Computed values

CsLaHg2Cd2 in P63/mmc by DFT (r2SCAN) → mean atomic volume 34 Å3/atom